According to DFT-HSE06, the Sc_Ti defect (site 1 of 2) in Ti₂TaNbC₄ (space group P4mm, #99) (1 out of 8) has a density of states within about 0.4 eV of the Fermi level of 0.203 states/eV per atom. At the r2SCAN+rVV10 level, Ag2InNiF8 (space group P2/m) shows a density of states within about 0.4 eV of the Fermi level of 0.409 states/eV per atom, a spin polarisation near the Fermi level of 46.62 % and a largest spin moment on one atom of 1.491 μB. At the DFT-PBEsol level, the Vac_Al⁰ defect (4-fold site) in Al₄Ta₂C₅ (space group C2/m, #12) (33-atom supercell) shows a density of states within about 0.4 eV of the Fermi level of 0.292 states/eV per atom. At the DFT-PBEsol level, the C_Co defect (site 2 of 5) in FeCo₉ (space group P6̄m2, #187) (with 2.78% carbon) shows a density of states within about 0.4 eV of the Fermi level of 1.129 states/eV per atom, a spin polarisation near the Fermi level of -34.34 %, a net spin moment of the cell of 61.83 μB and a largest spin moment on one atom of 2.216 μB.